First-principles data

r²SCAN+rVV10 predicts that the reaction NH3 → NH2* + H* (dissociative adsorption) on SiO2(0001) (α-quartz, bare, siloxane termination) (in-plane supercell area of 1.44 nm²) (remark: not checked against measurements) has an adsorption energy before reaction (negative if bound) of -0.22 eV and a reaction energy (from the separated reactants to the product, at the best site found) of -0.27 eV.